Simulation summary

r²SCAN+rVV10 gives rhombohedral Al$_4$CuNi$_2$ [R3m] a N(E) within ~0.2 eV of E$_F$ of 0.421 states/eV per atom. PBEsol gives tetragonal Au$_2$In$_2$La(100) [I4/mmm] (8.7 Å film) a N(E) within ~0.2 eV of E$_F$ of 0.593 states/eV per atom. HISS predicts that the (110) surface of Heusler ScCu2Ga [Fm-3m] (10.8 Å film) has a N(E) within ~0.2 eV of E$_F$ of 0.341 states/eV per atom. LDA gives tetragonal AgHfZr [I4mm] a N(E) within ~0.2 eV of E$_F$ of 0.544 states/eV per atom and an average Fermi velocity of 4.277 10⁵ m/s. mBEEF predicts that a film with its surfaces parallel to the (010) planes of InPd$_4$Sb$_3$ (about 11 Å thick (on the ordered crystal's own axes), with P for the outermost Sb) has a N(E) within ~0.2 eV of E$_F$ of 0.381 states/eV per atom. r2SCAN predicts that the (101) surface of RhPtCu4 [P4/mmm] (10.5 Å film) has a N(E) within ~0.2 eV of E$_F$ of 0.725 states/eV per atom. MS0 gives tetragonal CoP$_2$RuSc(100) [I$\bar{4}$m2] (3.8 Å film) (remark: doubtful) a N(E) within ~0.2 eV of E$_F$ of 0.388 states/eV per atom. HSE06 predicts that tetragonal Fe$_4$RuZr$_5$(101) [P4/mmm] (6.2 Å film) has a N(E) within ~0.2 eV of E$_F$ of 0.400 states/eV per atom, a spin polarization near the Fermi level of 11.06 % and a maximum atom-resolved spin moment of 3.126 μB. HSE06 gives hexagonal Ge$_2$La$_3$PdSn$_3$ [P$\bar{6}$2m] a N(E) within ~0.2 eV of E$_F$ of 0.437 states/eV per atom. r2SCAN predicts that tetragonal FeScSi [P4/nmm] has a N(E) within ~0.2 eV of E$_F$ of 0.701 states/eV per atom, a G$_{VRH}$ of 71.23 GPa, an aggregate Young's modulus Y (VRH) of 179.6 GPa, a C$_{11}$ of 255.7 GPa, a C$_{12}$ of 82.53 GPa and a C$_{13}$ of 69.70 GPa. PBEsol predicts that the (110) surface of W2IrRh [P4/mmm] (3.9 Å film) (remark: doubtful) has a N(E) within ~0.2 eV of E$_F$ of 0.912 states/eV per atom. BEEF-vdW predicts that the (001) surface of FeRh4 [I4/mmm] (9.2 Å film) (remark: not the ground state) has a N(E) within ~0.2 eV of E$_F$ of 1.728 states/eV per atom, a spin polarization near the Fermi level of 4.60 % and a maximum atom-resolved spin moment of 2.770 μB. r2SCAN predicts that tetragonal OPRhY [P4/nmm] has a N(E) within ~0.2 eV of E$_F$ of 0.485 states/eV per atom. r²SCAN+SOC predicts that tetragonal AuCa$_2$Pt(110) [P4/mmm] (5.0 Å film) (remark: doubtful) has a N(E) within ~0.2 eV of E$_F$ of 0.417 states/eV per atom. rev-vdW-DF2 gives triclinic Cu$_{13}$Pt$_2$(010) [P$\bar{1}$] (10.7 Å film) a N(E) within ~0.2 eV of E$_F$ of 0.374 states/eV per atom. PBEsol predicts that monoclinic CoHf$_2$Sn(010) [P2$_1$/m] (5.4 Å film) has a N(E) within ~0.2 eV of E$_F$ of 0.808 states/eV per atom. PBEsol gives tetragonal Au$_4$CaCd$_2$(100) [I4/mmm] (7.1 Å film) (remark: doubtful) a N(E) within ~0.2 eV of E$_F$ of 0.382 states/eV per atom. r2SCAN gives the (10-10) surface of Hf2AlC MAX phase [P63/mmc] (8.4 Å film) a N(E) within ~0.2 eV of E$_F$ of 0.486 states/eV per atom. PBEsol predicts that the (001) surface of Rh4Pt [I4/m] (7.6 Å film) has a N(E) within ~0.2 eV of E$_F$ of 1.791 states/eV per atom. HISS gives hexagonal PdSn [P6$_3$/mmc] a N(E) within ~0.2 eV of E$_F$ of 0.383 states/eV per atom and an average Fermi velocity of 10.12 10⁵ m/s. r2SCAN gives orthorhombic BiIn$_2$Sr(001) [Pmmn] (15.2 Å film) a N(E) within ~0.2 eV of E$_F$ of 0.379 states/eV per atom. HSE06 gives tetragonal Au$_2$CaMg$_4$(001) [P4$_2$/mnm] (8.9 Å film) a N(E) within ~0.2 eV of E$_F$ of 0.252 states/eV per atom. PBEsol predicts that a film with its surfaces parallel to the (010) planes of B$_2$CaIr$_2$ (about 9 Å thick, with Gd for the outermost Ca) has a N(E) within ~0.2 eV of E$_F$ of 0.425 states/eV per atom, a spin polarization near the Fermi level of -19.89 % and a maximum atom-resolved spin moment of 6.920 μB. r2SCAN gives fluorite-type H$_2$Ti(111) (12.6 Å film) (remark: doubtful: the average over energy may be far from the value at the Fermi level itself, and can even change the other way) a N(E) within ~0.2 eV of E$_F$ of 0.630 states/eV per atom.